First-principles data

LiMnSb [P-3m1]; DFT-r2SCAN; D$_{calc}$: 4.81 g/cc; crystal binding energy relative to isolated atoms: 2.86 eV per atom
ScOCl [R-3m]; DFT-r2SCAN; vertical energy spacing from the valence band edge to the next band below: 0.25 eV; smallest splitting between the lowest and next conduction bands near the conduction band minimum: 0.78 eV; smallest separation ΔE$_{min}$ to the next band for near-edge hole states: 0.12 eV; mean m* of the heavier charge carrier (r²SCAN): 2.31 m0; ⟨m*⟩(heavier carrier)/⟨m*⟩(lighter carrier) in r2SCAN: 1.40
MoNiP2 [P63/mmc]; PBEsol, at 300 K with vibrations; atomic volume at 300 K with phonon contributions (PBEsol): 13.23 Å3/atom
LuCuSi [P6$_{3}$/mmc]; r2SCAN, for the best-conducting or the mean polarisation (remark: above a zero of ε1 at 0.64 eV that is too damped to count); lowest plasmon energy for the electric field along the most conductive direction or averaged over directions: 16.18 eV